1. ordered Hf$_{0.5}$Zr$_{2.5}$C$_2$ in C2/m, No. 12, (100)-oriented surface, 20.8 Å film: HSE06 work function Φ 2.89 eV
2. ordered Mg$_{0.5}$Hg$_{0.5}$S in Pmn2$_1$, No. 31: WC conduction-band effective mass 0.17 m_0
3. Co$_2$Cu$_2$Al in R$\bar{3}$m, No. 166, (10$\bar{1}$1)-oriented surface, 6.6 Å film: PBEsol+DMFT largest lasting magnetic moment of any d shell in the paramagnetic regime 1.094 μ_B, max. d-shell μ$_{inst}$ 1.657 μ_B, effective mass enhancement 2.355
4. ZrTe, $\mathrm{Zr_{Te}}^{×}$ defect in a sheet, 36-atom cell: PBEsol (remark: doubtful) net spin magnetic moment per cell 0.427 μ_B, largest atomic spin magnetic moment 0.040 μ_B
5. TiNiAl$_5$ in Cm, No. 8: SevenNet-0 (machine-learned potential) mean atomic volume 15.5 A^3/atom
6. Hf5Ga2C3 in P-1: r2SCAN DOS within ~0.4 eV of E$_F$ 0.246 states/eV per atom
7. Sr2Au4Al3Ge in P-4m2, Ga substituting for Ge, 1 in 4: PET-MAD-S 1.6 (machine-learned potential) substitutional energy -0.41 eV
8. Pd$_7$BiAs$_2$ in Fmmm, No. 69, $\mathrm{Au_{Pd}}$ defect (4-fold site), 1 in 21: PBEsol DOS within ~0.4 eV of E$_F$ 0.473 states/eV per atom
9. Pd$_8$Au$_2$Te in C2/m, No. 12, (110)-oriented surface, 3.9 Å film: optB88-vdW DOS within ~0.2 eV of E$_F$ 1.230 states/eV per atom
10. Hf$_2$CoSn in P2$_1$/m, No. 11, (100)-oriented surface, 16.3 Å film: PBEsol DOS within ~0.2 eV of E$_F$ 0.808 states/eV per atom
11. Fr6H2Br3F in Cm: PBEsol mean atomic volume 39.8 A^3/atom
12. Zr$_2$PtNi$_3$Si$_4$ in P$\bar{4}$m2, No. 115, $\mathrm{Si_{Pt}}^{×}$ defect, 40-atom cell, from the pure elements: r2SCAN E$_{form}$ 1.87 eV